DFT results

Compound; Space group; Method; Remark; Highest zone-center phonon [cm-1]
ZrTa5CN5; P3m1, trigonal; PET-MAD-S 1.6 (machine-learned potential); without LO-TO splitting; 709